First-principles data

clean (-111) face of HfO2 in the monoclinic phase, surface O atom (bonded to 3 Hf, and to Ga of the adsorbate; 0.3 Å below the adsorbate-free surface's top heavy atom) beside the adsorbed product of the step GaEt3 → GaEt2* + Et*, θ = 0.76 nm⁻² | PBEsol ΔSCF on r²SCAN+rVV10 geometries (remark: its lab check passed, but had no case like this; the product may have lower forms) | BE(O 1s) relative to E_vac of the surface prior to adsorption (single-line experimental calibration): 535.63 eV | E_B(O 1s) − E_B(substrate O 1s): -0.02 eV